First-principles data

- bare Cu(111) surface relative to amorphous SiO2 with 4.1 OH nm⁻², initial uptake of trichloro(cyclopentadienyl)hafnium after the inhibitor acetylacetone (enol) (100 Pa; a layer with a one-molecule gap in each cell wherever it stays), precursor pressure at the surface 10 Pa: transition-state theory on rev-vdW-DF2//r2SCAN+rVV10 (no better than guessing on published processes) (remark: this method missed its lab check on sticking probabilities; first steps on ideal surfaces, not a film's selectivity; one patch of a glass that a learned potential made; the limits are for a further step that takes 1 s or no time; the slab has a lower form; this approach missed its lab check on selectivity; uptake on Cu(111) is rough; uptake on SiO2 may be too low) lower limit of log10 of the uptake rate on Cu(111) over that on SiO2 (150 °C) -7.4, lower limit of log10 of the uptake rate on Cu(111) over that on SiO2 (250 °C) -8.1, lower limit of log10 of the uptake rate on Cu(111) over that on SiO2 (350 °C) -8.6, upper limit of log10 of the uptake rate on Cu(111) over that on SiO2 (150 °C) 2.1, upper limit of log10 of the uptake rate on Cu(111) over that on SiO2 (250 °C) 2.4, upper limit of log10 of the uptake rate on Cu(111) over that on SiO2 (350 °C) 2.3